DFT results

formula; space group; method; net magnetic moment μ [μ_B/atom]
Ti2YCsO6; P4/mmm, No. 123; r2SCAN+rVV10; 0.00